Calculated properties

Ti4SiC2As (space group P-6m2) by DFT-PBEsol (remark: without LO-TO splitting) => maximum zone-center phonon frequency (no LO-TO splitting) 628 cm^-1